Computed values

formula  space group  case  functional  remark  result
Nb2TaCN2  #12  12 GPa  DFT-PBE  -  volume 10.6 Å³ per atom
Al2InAs3  #21  [010] axis strained uniaxially by +0.8%  DFT-PBEsol  -  volume 24.6 Å³ per atom
potassium tetrafluoroindate (KInF4)  #119  -  DFT (LDA)  doubtful  hole mass (harmonic mean over directions) 3.968 m_e
BST 50/50 (BaSrTi2O6)  #160  +2% equibiaxial strain in (0001)  PET-OMAD-S (machine-learned potential)  -  volume 12.7 Å³ per atom